First-principles data

1. gallium(III) nitride, P replacing N neighboring a N monovacancy (P_N–V_N), total magnetization (μB): 0 for q = +1, 1 for q = 0, metastable minimum for q = +1: r²SCAN (remark: such barriers missed their lab check, and real ones can be far lower) classical capture barrier from the configuration-coordinate curves (electron capture at charge +1) 0.05 eV, Marcus capture barrier (electron capture at charge +1) 0.05 eV, classical capture barrier from the configuration-coordinate curves (hole capture at charge 0) 0.80 eV, Marcus capture barrier (hole capture at charge 0) 0.68 eV
2. aluminum nitride, Pt replacing Al (Pt_Al), spin state with total moment 2 μB for defect charge -1 and 1 μB for defect charge -2: DD-r2SCAN (remark: from an extrapolated curve; such barriers missed their lab check, and real ones can be far lower) classical capture barrier from the configuration-coordinate curves (electron capture at charge -1) 2.48 eV
3. silicon, substitutional Zn dopant neighboring the Co interstitial (Zn_Si–Coᵢ), spin state with total moment 1 μB for defect charge 0 and 2 μB for defect charge -1: r²SCAN (remark: the spin is unsure; from an extrapolated curve; such barriers missed their lab check, and real ones can be far lower) classical capture barrier from the configuration-coordinate curves (electron capture at charge 0) 0.51 eV
4. rutile germania, Os replacing Ge (Os_Ge), spin state with total moment 0 μB for defect charge +2 and 1 μB for defect charge +1: DD-r2SCAN (remark: a lower electronic state was found; such barriers missed their lab check, and real ones can be far lower) classical capture barrier from the configuration-coordinate curves (hole capture at charge +1) 0.04 eV, Marcus capture barrier (hole capture at charge +1) 0.03 eV
5. rutile TiO2 [P42/mnm], Os on Ti's site, net spin 1 μB at charge +3 and 2 μB at charge +2: DD-r2SCAN (remark: depends on the cell's size; from an extrapolated curve; such barriers missed their lab check, and real ones can be far lower) classical capture barrier from the configuration-coordinate curves (electron capture at charge +3) 1.08 eV
6. indium(III) phosphide, Nb replacing In (Nb_In), spin state with total moment 1 μB for defect charge +1 and 2 μB for defect charge 0: r²SCAN (remark: from an extrapolated curve; such barriers missed their lab check, and real ones can be far lower) classical capture barrier from the configuration-coordinate curves (hole capture at charge 0) 0.24 eV
7. antiferrodistortive STO, Hg replacing Ti (Hg_Ti), total magnetization (μB): 0 for q = 0, 1 for q = -1, metastable minimum for q = 0: r²SCAN (remark: one charge is never the lowest (negative U); depends on the cell's size; may include a distortion of the host itself; such barriers missed their lab check, and real ones can be far lower) classical capture barrier from the configuration-coordinate curves (electron capture at charge 0) 0.12 eV, Marcus capture barrier (electron capture at charge 0) 0.21 eV, classical capture barrier from the configuration-coordinate curves (hole capture at charge -1) 0.02 eV, Marcus capture barrier (hole capture at charge -1) 0.03 eV
8. beta-silicon nitride [#176], Tc replacing Si (Tc_Si), total magnetization (μB): 2 for q = -3, 3 for q = -4, metastable minimum for q = -3: DD-r2SCAN (remark: one charge is never the lowest (negative U); an unsure charge correction; one vibration describes it poorly; such barriers missed their lab check, and real ones can be far lower) classical capture barrier from the configuration-coordinate curves (electron capture at charge -3) 2.06 eV, Marcus capture barrier (electron capture at charge -3) 0.45 eV, Marcus capture barrier (hole capture at charge -4) 1.42 eV
9. alpha-aluminum oxide [#167], Fe interstitial (Feᵢ), total magnetization (μB): 2 for q = +2, 3 for q = +1, metastable minimum for q = +2: HSE (remark: a lower electronic state was found; such barriers missed their lab check, and real ones can be far lower) classical capture barrier from the configuration-coordinate curves (electron capture at charge +2) 1.05 eV, Marcus capture barrier (electron capture at charge +2) 1.07 eV, Marcus capture barrier (hole capture at charge +1) 1.08 eV
10. polar orthorhombic hafnia [#29], W replacing Hf (W_Hf), spin state with total moment 1 μB for defect charge -3 and 0 μB for defect charge -4: HISS (remark: such barriers missed their lab check, and real ones can be far lower) classical capture barrier from the configuration-coordinate curves (electron capture at charge -3) 0.06 eV, Marcus capture barrier (electron capture at charge -3) 0.05 eV
11. 2H-molybdenum disulphide [#194], H interstitial (Hᵢ), spin state with total moment 1 μB for defect charge 0 and 0 μB for defect charge -1: r²SCAN (remark: from an extrapolated curve; such barriers missed their lab check, and real ones can be far lower) classical capture barrier from the configuration-coordinate curves (electron capture at charge 0) 0.01 eV
12. HZO [#7], Rh replacing Hf (Rh_Hf), total magnetization (μB): 0 for q = -3, 1 for q = -4, metastable minimum for q = -3: HISS (remark: it has rearranged away from the named sites; a lower electronic state was found; one charge is never the lowest (negative U); such barriers missed their lab check, and real ones can be far lower) classical capture barrier from the configuration-coordinate curves (electron capture at charge -3) 0.07 eV, Marcus capture barrier (electron capture at charge -3) 0.06 eV